First-principles data

a-SiO₂ (4.1 OH/nm²), (cyclopentadienyl)trimethoxohafnium adsorbed on a full inhibitor layer of bis(dimethylamino)dimethylsilane (bound by SiMe2(NMe2)2 + H* → SiC4H12N* + C2H7N; 2.1 per nm²), less one molecule per cell,, 1.45 nm² surface unit cell, gas-phase pressure of 10 Pa by transition-state theory on ωB97M-V//r2SCAN+rVV10 (remark: not checked against measurements; one patch of a glass that a learned potential made; the reference layer relaxed to a lower form; the slab has a lower form; with estimated vibrations) → base-10 logarithm of the equilibrium fractional coverage of the intact adsorbate at 250 °C, without reactions -5.9
an adlayer of EtCp on Rh(111), 1.57 nm² cell by optB88-vdW//rev-vdW-DF2 (remark: not checked against measurements) → average formation energy per adsorbed species at 0.6 per square nanometre, relative to CH₄ and H₂ in the gas phase 4.58 eV, average formation energy per adsorbed species at 1.3 per square nanometre, relative to CH₄ and H₂ in the gas phase 4.64 eV, average formation energy per adsorbed species at 1.9 per square nanometre, relative to CH₄ and H₂ in the gas phase 4.68 eV, average formation energy per adsorbed species at 2.5 per square nanometre, relative to CH₄ and H₂ in the gas phase 4.75 eV, average formation energy per adsorbed species at 3.2 per square nanometre, relative to CH₄ and H₂ in the gas phase 5.36 eV
dissociative electron capture by gaseous SiF₂ClBr to give SiF₂Br + Cl⁻ by r2SCAN-D4//ωB97X-D3(BJ) (remark: not checked against measurements) → minimum energy thermochemically required for the reaction at 0 K 1.17 eV
clean Ge(001)-2×1, reaction GeH4(g) → GeH3* + H* (dissociative adsorption; GeH3 goes to the P atom and H to the Ge atom) at the two atoms of one dimer (bare Ge and bare P), 2.56 nm² cell by transition-state theory on rev-vdW-DF2//r2SCAN+rVV10 (remark: r2SCAN+rVV10 missed its lab check on barriers) → log10 r (r in s⁻¹ per free site), from the gas phase at 1 Torr and 300 °C -0.1, log10 r (r in s⁻¹ per free site), from the gas phase at 1 Torr and 400 °C 0.3, log10 r (r in s⁻¹ per free site), from the gas phase at 1 Torr and 500 °C 0.6, log10(k/s⁻¹) from the adsorbed state at 300 °C 7.6, log10(k/s⁻¹) from the adsorbed state at 400 °C 8.2, log10(k/s⁻¹) from the adsorbed state at 500 °C 8.7
InGaZnO₄ in the R3m structure with 25% Sn occupancy of the In positions (dopant density 3.1×10²¹ cm⁻³), crystalline, separate Ga and Zn layers, periodic dopants (q = 0), undoped r2SCAN cell, w/o SOC by HSE06 on r2SCAN geometries (remark: this method missed its lab check) → Burstein–Moss shift of the undoped host at the same electron concentration in the rigid-band approximation 2.012 eV, rigid-band electron optical effective mass of the undoped host at equal carrier density 0.637 m0, rigid-band unscreened plasma energy of the pristine host at equal electron density 2.58 eV
monoclinic hafnia (P2₁/c), Re substituting for Hf (Re(Hf)), N↑ − N↓ equivalent to 2 μB at q = +1 and 3 μB at q = 0 by DD-r2SCAN + one-dimensional multiphonon theory with HSE06 coupling (remark: a lower electronic state was found; the host also self-traps holes; from an extrapolated curve; depends on where the coupling is taken; such values missed their lab check badly, and real capture can be far faster) → hole capture cross-section σp at 300 K via direct multiphonon emission, defect charge q = 0 before capture 3.7e-23 cm²
β-Si3N4(0001) with 6.0 NH2 and 6.0 NH per nm², reaction N-MoF5* + N2H4 → N-MoF4(NHNH2)* + HF (co-reactant's ligand exchange; following N-H* + MoF6 → N-MoF5* + HF; the grafted Mo is bonded to one N of the surface; one surface proton has also moved), 1.50 nm² cell by r2SCAN+rVV10 (remark: the saddle covers only a later part of the step) → R(Mo-N) in the transition-state geometry, new bond 2.14 angstrom, transition-state interatomic distance of the N–H bond broken in the reaction 1.21 angstrom, transition-state interatomic distance of the Mo–F bond broken in the reaction 3.69 angstrom, lower bound on the magnitude of the imaginary frequency at the transition state 71 cm-1
transition state for the oxidative addition reaction Ir(CH₂CHCH₂)(CO)₃ + H₂O → IrH(CH₂CHCH₂)(OH)(CO)₃ in the gas phase, S = 0 pathway by ωB97X-D3(BJ) → breaking O–H bond length 1.40 angstrom, O–H Mayer BO (bond being broken) 0.37, Ir-O distance (forming bond) 2.14 angstrom, MBO of the forming Ir–O bond 0.49, Ir-H distance (forming bond) 1.66 angstrom, MBO of the forming Ir–H bond 0.54
isolated C⁰–Br⁰ atom pair, lab energies for C on stationary Br, classical scattering off the repulsive wall of the lowest electronic state found by scalar-relativistic r2SCAN (remark: not checked against measurements) → cross-section for nuclear stopping at an energy of 115 eV 64.4 eV Å², cross-section for nuclear stopping at an energy of 345 eV 107 eV Å², cross-section for nuclear stopping at an energy of 1150 eV 160 eV Å², cross-section for nuclear stopping at an energy of 3451 eV 203 eV Å²
isolated P⁰–Ru⁰ atom pair, lowest-lying state found, central collision (b = 0), energy in the centre-of-mass frame by scalar-relativistic MP2 (remark: not checked against measurements) → closest-approach distance at 1000 eV 0.535 angstrom, closest-approach distance at 3000 eV 0.3644 angstrom
thermal ALD of Ru on Ru(10-15) from RuO4, then H2, doses: 10 Pa for 2 s then 100 Pa for 10 s, with 5 s purges by a mean-field microkinetic model on optB88-vdW//rev-vdW-DF2 (worse than guessing on published processes) (remark: this model missed its lab check; every site acts as a step edge in the model; no growth of Ru, with solid RuO2 favoured; that may be false, as this functional puts deposition too far uphill; a gap in growth may be false, as a full layer can jam in the model) → net growth per cycle (GPC) of Ru at 200 °C 0.050 atoms/nm²
cubic boron phosphide, Hf substituting for B (Hf(B)), off-centre Hf configuration, q = +1, n_def = 1 × 10^20 cm^-3, phonon–electron scattering omitted by PBEsol (partly with r2SCAN force constants) + T-matrix and Boltzmann transport (remark: the same calculation in r2SCAN missed its lab check on dopants that give free carriers; from a small supercell, whose images affect the defect strongly) → ⟨τph-def⁻¹⟩ at 1.5 THz 2.1 ns⁻¹, ⟨τph-def⁻¹⟩ at 2 THz 12 ns⁻¹, ⟨τph-def⁻¹⟩ at 3 THz 790 ns⁻¹, ⟨τph-def⁻¹⟩ at 4 THz 110 ns⁻¹, ⟨τph-def⁻¹⟩ at 6 THz 150 ns⁻¹, ⟨τph-def⁻¹⟩ at 8 THz 160 ns⁻¹
OH-terminated a-WO₃ (4.1 OH/nm²) as a model for tungsten native oxide, aniline adsorbed, in-plane cell area 1.46 nm² by transition-state theory on r2SCAN+rVV10 (remark: not checked against measurements; one patch of a glass that a learned potential made) → Arrhenius desorption activation energy of the intact molecule at 250 °C 1.00 eV, base-10 logarithm of the Arrhenius A factor for non-dissociative desorption in s⁻¹ at 250 °C 17.7, lg(k_des/s⁻¹), molecular desorption, T = 150 °C 5.8, lg(k_des/s⁻¹), molecular desorption, T = 250 °C 8.1, lg(k_des/s⁻¹), molecular desorption, T = 350 °C 9.7, lg(k_des/s⁻¹), molecular desorption, T = 450 °C 10.7
InGaZnO4 (P2/m), vacancy of In next to interstitial H, Ga and Zn ordered in rows, charge -1, spin 1/2, on the In site with 6 O at a mean 2.19 Å, about Cs symmetry, nucleus: Ga with 5 O at 1.87 to 2.17 Å, 3.7 Å from the atom with the most spin, mean of 2 alike by DD-PBE0 on HSE06 geometries → ⁶⁹Ga quadrupolar coupling constant CQ 10.3 MHz, atomic spin population (Voronoi partitioning) -0.001 electrons
[SbOF(OH)₄]2- in aqueous media, octahedral structure, 2S + 1 = 1 by B3LYP-D4/C-PCM with no outer waters → O-H bond distance (most positive H) 0.970 angstrom, ZPE 147.1 kJ mol⁻¹, co-ordination number of the antimony centre 6
Ga₂O₃ in the amorphous phase, O atom (bonded to 3 Ga; 2.93 Å from the defect) at interstitial H (charge -1; as a hydroxyl; nearest metals Ga at 2.6 Å, Ga at 2.6 Å, Ga at 2.8 Å, Ga at 2.9 Å and Ga at 3.1 Å) by r2SCAN (remark: not checked against measurements; a learned potential made the glass; metals trap two of the electrons, and in HSE06 such forms are almost never as stable as charge +1; includes a lasting rearrangement of the glass; without the cell's charged background, about 0.2 eV higher per unit of positive charge; with the core hole its sign may differ) → initial-state O 1s core-level shift (CLS) from the mean O binding energy in the defect-free film -0.35 eV, defect-induced initial-state shift in the O 1s binding energy of the same atom 0.11 eV